MgAu2O4 in C2/c, neutral Mg vacancy, 28-atom cell | r2SCAN meta-GGA | calculated widest DOS gap near the Fermi level EF 1.663 eV | calculated energy of the lowest unoccupied state relative to the highest occupied state 0.115 eV
francium manganese bromide FrMnBr₃ in P6₃/mmc, No. 194, neutral manganese self-interstitial, 30-atom simulation cell | HSE06 hybrid DFT (remark: not the ground state) | calculated widest DOS gap near the Fermi level EF 2.191 eV | calculated energy of the lowest unoccupied state relative to the highest occupied state 0.472 eV | total spin magnetic moment of the cell 33 Bohr magnetons | largest local magnetic moment (spin contribution) 4.653 Bohr magnetons